Simulation summary

With DFT-r2SCAN, we obtain for BaAgGa3 (I4mm) (remark: metallic, and in good metals electrons carry most of the heat) a carrier thermal conductivity LσT at 300 K calculated with PBEsol of 32 W/(m·K), a B/G ratio of 1.90, a P-wave velocity VP of 3.75 km/s, a S-wave velocity VS of 2.08 km/s, a Debye sound velocity vD of 2.32 km/s, a Debye temp. of 243 K and a lower limit of lattice thermal conductivity of 0.55 W/(m·K).
Calculations on Sn5W8O22 (P6_3/m) with r2SCAN+U yield a mean Sn Bader volume of 23.4 Å³, a mean W Bader volume of 10.1 Å³ and a mean O Bader volume of 13.0 Å³.
With DFT-r2SCAN, we obtain for Pd8Cu2Al (C2/m) a mean imaginary dielectric constant ε₂ due to interband transitions at wavelengths of 800 to 2500 nm of 50.
Calculations on KNaBeI4 (P2_1/m) with r2SCAN+rVV10 yield a distance to the convex hull of 15 meV atom⁻¹, a cohesive energy of 2.85 eV/atom, a calculated density of 3.86 g/cc and a DFT+SOC formation energy of -1.158 eV/atom.
Calculations on Au4Zn3 (I4/mmm) with DFT-r2SCAN yield a total DOS at the Fermi energy calculated with SOC of 0.28 per eV per atom.
With DFT-r2SCAN, we obtain for chinleite-(Nd) (NaNd(SO4)2·H2O) a ΔEf of -2.01 eV/atom.
With DFT-r2SCAN, we obtain for Cd2VO3(PO4) (Cm) an O 2p electron count per atom (filled states) of 5.0 and a VBM-referenced center of mass of the occupied O 2p partial DOS of -2.57 eV.
Calculations on TlHgIrCl6 (P312) with r2SCAN+rVV10 yield a hole effective mass in the ab plane of 2.7 m₀ and a hole effective mass along the c axis of 1.3 m₀.